We ran r2SCAN+rVV10 on LiTl2SnI5 (Cmc21) and found that its mean Bader charge (Li) is 0.89 e, its mean Bader charge (Tl) is 0.62 e, its mean Bader charge (Sn) is 0.98 e and its mean Bader charge (I) is -0.62 e.
We ran r2SCAN+rVV10 on InSnS3 (P-31m) and found that its mean Bader charge (In) is 1.38 e, its mean Bader charge (Sn) is 1.14 e and its mean Bader charge (S) is -0.84 e.